[r²SCAN] tetragonal Al4LaNb2 (I4/mmm): heat of formation = -0.40 eV/atom
[rVV10] Sn2Ge2SSe3 (Pm), +2% biaxial strain in the (001) plane: minimum optical phonon frequency ω_min at the Γ point (imaginary modes negative) = 27.75 1/cm
[MACE-MPA-0 (machine-learned potential)] cubic FeNi7 (Fm-3m), on the lattice of FePd7 (remark: without LO-TO splitting): top zone-centre optical mode = 89 1/cm
[PET-OMat-S (machine-learned potential)] tetragonal FeLaSi3 (I4mm) (remark: without LO-TO splitting): top zone-centre optical mode = 382 1/cm
[PBEsol] monoclinic AlAs2GaInSb (Cm): G_Hill = 29.58 GPa, polycrystalline Young's modulus (Hill) = 75.60 GPa, frequency of the highest optical mode at Γ in the computed cell = 341.7 1/cm, energy of mixing ΔE_mix (reference states: InGa2As2Sb and InAl2As2Sb, both in space group Cm) = 7.911 meV atom⁻¹, Poisson's ratio (Hill) = 0.278, empirically estimated Vickers hardness = 4.467 GPa
[r²SCAN] TiMoSi4C6 (Pmm2): cell volume per atom = 11.2 Å^3/atom
[OFR2] rhombohedral AlNiSr2 (R3m): cell volume per atom = 31.7 Å^3/atom
[r²SCAN] AgLa2Zn3Al4 (P-4m2): ρ = 5.653 g cm⁻³, mean nearest-neighbor separation = 2.711 Å, lattice constant a = 4.335 Å, c = 10.78 Å, mean distance between the silver site and the 4 closest atoms = 2.586 Å